Q: What does one-shot HSE06 on r²SCAN+rVV10 orbitals and geometries give for an unsupported 6-cation-layer ZrO2 (001) slab cleaved from the tetragonal P42/nmc phase (indexed on a 3.6 × 3.6 × 5.2 Å cell, at +3% biaxial strain, bare, held to its symmetry) (remark: not checked against measurements; keeps its phase only while its symmetry is held; the k-mesh can miss a band edge)?
A: The ionisation energy (mean of both faces) is 7.98 eV, the electron affinity (mean of both faces) is 3.14 eV and the calculated band gap (counting any surface states) is 4.84 eV.

Q: What does r²SCAN+rVV10 give for a free-standing (101) film of 8 cation layers cut from polar orthorhombic (Pca21) Hf0.5Zr0.5O2 (polar axis c, Hf and Zr in alternate planes, 1×2 cell, with 1 × (F⁻ added on the positive face and O replaced by F on the negative face) per 74 Å² cell) (remark: not checked against measurements; the k-mesh can miss a band edge)?
A: The ionisation energy (polarization's positive face) is 6.45 eV, the ionisation energy (polarization's negative face) is 7.00 eV, the electron affinity (polarization's positive face) is 2.95 eV, the electron affinity (polarization's negative face) is 3.49 eV and the calculated band gap (counting any surface states) is 3.50 eV.